Computed values

According to DFT-HSE06, KLa₂Ga₃Ge₅As₄O₂ [P2₁/m] has a calculated minimum direct energy gap of 0.70 eV, a crystal density of 5.23 g/cm^3 and an energy relative to competing phases of 1 meV per atom. According to DFT-r2SCAN, AgCuMgGeTe4 [I-4] has a total magnetic moment per atom of 0.0 μ_B/atom.